Calculated properties

Within MS-PBEl, RhCoRu₂Ni₂ (space group Cm, No. 8) (external pressure of 4 GPa) is found to have a D(E) averaged from about 0.4 eV below to about 0.4 eV above EF of 1.182 states/eV per atom, a spin polarization near the Fermi level of -3.31 % and a max. atomic spin moment ms of 1.709 μ_B.

Sr₃RuS₆ (space group R-3c, No. 167) was studied in DFT-HSE06, where its D(E) averaged from about 0.4 eV below to about 0.4 eV above EF equals 0.311 states/eV per atom.

MgMnRu₄Ga₂ (space group Immm, No. 71) was studied in DFT-r2SCAN, where its D(E) averaged from about 0.4 eV below to about 0.4 eV above EF equals 0.709 states/eV per atom, its spin polarization near the Fermi level equals 26.96 % and its max. atomic spin moment ms equals 3.105 μ_B.

Within DFT-r2SCAN, Nb₇Pt (space group R-3m, No. 166) is found to have a D(E) averaged from about 0.4 eV below to about 0.4 eV above EF of 0.786 states/eV per atom.